Q: What does PBEsol give for an ultrathin sheet of HfSTe (+1% biaxial strain in its plane)?
A: The lowest zone-center optical phonon frequency (negative if imaginary) is 93.82 cm-1.

Q: What does r2SCAN+SOC give for an ultrathin sheet of ordered InTe0.5Se0.5 (+0.75% biaxial strain in its plane)?
A: The lowest zone-center optical phonon frequency (negative if imaginary) is 35.37 cm-1.

Q: What does r2SCAN give for InGa2As2Sb (space group I-4m2) (+3.6% shear strain between [110] and [001])?
A: The lowest zone-center optical phonon frequency (negative if imaginary) is 57.84 cm-1.

Task: estimate the PBEsol result for a sheet of WSSe (+1.2% biaxial strain in its plane).
Answer: lowest zone-center optical phonon frequency (negative if imaginary) 200.8 cm-1

Q: What does MACE-MPA-0 (machine-learned potential) give for Ga2AlP3 (space group I-4m2) (-1.5% biaxial strain in the (001) plane)?
A: The lowest zone-center optical phonon frequency (negative if imaginary) is 89.63 cm-1.

Q: What does MACE-MPA-0 (machine-learned potential) give for GeSi3 (space group Pmn21) (-0.75% biaxial strain in the (001) plane)?
A: The lowest zone-center optical phonon frequency (negative if imaginary) is 101.3 cm-1.

Q: What does PBE give for ZrTeO4 (space group Cmmm)?
A: The lowest zone-center optical phonon frequency (negative if imaginary) is -214.4 cm-1.

Q: What does SevenNet-l3i5 (machine-learned potential) give for Mg3ZrSn2O9 (space group P-3m1)?
A: The lowest zone-center optical phonon frequency (negative if imaginary) is -240.9 cm-1.